Computed values

HSE06 run on NaSrTeF in P4/nmm finished: theoretical least direct gap = 3.36 eV, theoretical band gap with spin-orbit coupling = 3.06 eV
r2SCAN+rVV10 run on Bi₃LaK₄S₈ in R3̄m, No. 166 finished: bulk modulus = 48 GPa
HSE06 run on LuAlO3 in Pnma (remark: without LO-TO splitting) finished: highest zone-center phonon = 731 cm⁻¹
HSE06 run on VGaAc₂O₆ in I4/m, No. 87 finished: magnetic moment = 0.00 μB per atom
r2SCAN run on SnPbZr₂Hf₄B₁₀ in P3m1, No. 156 finished: formation energy = -0.90 eV per atom
r2SCAN run on TcMo₃W₂₄GeAs in P4mm, No. 99 finished: mean surface energy of the equilibrium shape = 1.26 J/m², share of the equilibrium shape on its main form of face = 74 %, flatness of the equilibrium shape = 5.52, elongation of the equilibrium shape = 1, sphericity of the equilibrium shape = 0.58, formation energy of a 5 nm particle = 0.251 eV per atom
r2SCAN+rVV10 run on Bi₂La₄O in I4/mmm, No. 139 finished: cohesive energy = 5.14 eV/atom
r2SCAN run on Cu₇Se₄ in P1̄, No. 2 finished: shear modulus = 12 GPa, Young's modulus = 33 GPa
r2SCAN run on EuB₂O₄ in C2/c, No. 15 finished: bulk modulus = 104 GPa
r2SCAN+rVV10 run on SrSiF in R3̄m, No. 166 finished: magnetic moment = 0.00 μB per atom
r2SCAN run on Gd2S3-type Sc₂O₃ finished: formation energy = -3.71 eV per atom; vs expt.: Sc2O3 (C-type (bcc), Ia-3): formation enthalpy = -1909 kJ/mol (298.15 K)
DD-r2SCANH with spin-orbit coupling run on Ga₃Bi₂La₃O₁₂ in P1, No. 1 finished: excess of the least direct gap over the band gap by DD-r2SCANH = 0.45 eV